DFT results

- formation of cyclo[C(CCH<sub>3</sub>)CCHCHCH]* and H* from cyclo[C(CHCH<sub>3</sub>)CCHCHCH]* on the NiSi(111) facet with Ni/Si termination: rev-vdW-DF2 C–H distance in the transition state, breaking bond 1.94 Å, magnitude of the TS imaginary frequency with the slab atoms held fixed 325 1/cm, net adsorbate charge at the transition state from Bader analysis -1.79 e, E<sub>ZPE</sub>(TS) − E<sub>ZPE</sub>(IS) -0.18 eV
- amorphous oxide of Ga and Zn in the atomic ratio 1:2, O atom (neighbours Zn at 1.90 Å (which has 3 O), Zn at 1.97 Å (4 O), Zn at 2.01 Å (4 O), Zn at 2.04 Å (3 O); 2.48 Å from the defect) at an O vacancy (charge +1; the missing O was bonded to 4 Zn; nearest metals Zn at 1.7 Å, Zn at 1.7 Å, Zn at 2.2 Å, Zn at 3.2 Å and Zn at 3.3 Å): r2SCAN (remark: a learned potential made the glass; the structure isn't a minimum in HSE06; this form is never the stable one in HSE06) s-orbital spin population in the atom's PAW sphere 0.004 electrons, p-orbital spin population in the atom's PAW sphere 0.052 electrons
- NdInO<sub>3</sub> (perovskite), space group 62 (Pnma), zero-stress equilibrium geometry: PBEsol (remark: not checked against measurements) softest optical mode frequency at Γ (20 atoms per cell, LO-TO splitting not included) 56 1/cm, highest optic-mode wavenumber at the Brillouin-zone centre (cell of 20 atoms, LO–TO splitting omitted) 594 1/cm
- Si(100)-(2×1), with one OH and one H on each dimer, and every OH on the same side of the row, cell's unreacted Si-H bonds (4, held in place) around the step O-H* + Hf(NEtMe)4 → O-Hf(NEtMe)3* + HNEtMe, 1.2 nm² cell: PBEsol Born charges (remark: not checked against measurements; rough, from few k-points) summed IR stretch intensity (before the step, E ⊥ surface) 55 km/mol
- amorphous InGaZnO4, O atom (bonded to 3 In and 1 Zn; 2.95 Å from the defect) at an O vacancy holding one H (charge -1; as H on metal; the missing O was bonded to 1 In, 1 Ga and 1 Zn; nearest metals Zn at 2.0 Å, In at 2.1 Å, Ga at 2.2 Å, Ga at 2.6 Å and Ga at 2.9 Å): LAK on r²SCAN geometries (remark: such values missed their lab check; a learned potential made the glass; it may ionize in a larger cell; metals trap two of the electrons, and in HSE06 such forms are almost never as stable as charge +1; the sign means little, as η is near 1) C_Q(¹⁷O) -2.06 MHz
- acetic acid adsorbed on diamond(100)-(2×1), with one H on each dimer atom, coverage 0.99 per nm², intact: r²SCAN+rVV10 (remark: not checked against measurements) adsorption energy E<sub>ads</sub> (negative = exothermic) -0.31 eV
- atomic O adsorbed on Mo(110) precovered with 2.7 CH2CHCH2 per nm², 1.12 nm² cell: rev-vdW-DF2 shortest adsorbate-to-substrate O–Mo bond distance 2.05 Å
- Ta-site Cu in amorphous Ta<sub>2</sub>N, sample mean, one value per site: r2SCAN (remark: not checked against measurements; a learned potential made the glass) E<sub>f</sub> of the substitutional defect relative to bulk Cu and bulk Ta 1.54 eV